Simulation summary

tetragonal zirconium oxide, substitutional Ba on the Zr site; DD-RSH-CAM; closest barium–oxygen distance, charge state 0: 2.46 Å; off-centre displacement of the Ba atom at charge 0: 0.22 Å; closest barium–oxygen distance, charge state -2: 2.46 Å; off-centre displacement of the Ba atom at charge -2: 0.01 Å
lead zirconium oxide [Pbam], substitutional Ba on the Zr site; HSE06 (remark: this charge state isn't settled); closest barium–oxygen distance, charge state +4: 2.51 Å; off-centre displacement of the Ba atom at charge +4: 0.38 Å; closest barium–oxygen distance, charge state +2: 2.51 Å; off-centre displacement of the Ba atom at charge +2: 0.41 Å; closest barium–oxygen distance, charge state 0: 2.49 Å; off-centre displacement of the Ba atom at charge 0: 0.43 Å
wurtzite ZnO [P63mc], Ba on Zn's site; HSE06 (remark: this charge state isn't settled); closest barium–oxygen distance, charge state 0: 2.40 Å; off-centre displacement of the Ba atom at charge 0: 0.15 Å
α-aluminium oxide [R-3c], substitutional Ba on the Al site; HSE06; closest barium–oxygen distance, charge state -1: 2.20 Å; off-centre displacement of the Ba atom at charge -1: 0.60 Å